Simulation summary

| compound | case | theory | remark | result |
|---|---|---|---|---|
| bilayer InSe (parallel orientation) at sliding coordinate 0.5 (0 = AbbA BccB, 1 = AbbA CaaC) | biaxially strained by +2%, stacking written from the bottom layer up, anion sites capitalized | HSE06-D3(BJ) on r2SCAN+rVV10 geometries | not checked against measurements; sensitive to the layer spacing, which this method didn't relax | energy relative to AbbA BccB stacking 32.76 meV per unit cell |
| bilayer of GaSe-type In2SSe (Se-In-In-S from the bottom) on InSe midway between AbbA BccB and AbbA CaaC stacking | site letters run upward, cations lowercase and anions uppercase, layers constrained to equal in-plane lattice constants | optB86b-vdW | not checked against measurements; sensitive to the choice of valence shells | energy relative to AbbA BccB stacking 18.63 meV per unit cell; interlayer spacing between the facing atomic planes 3.163 Å |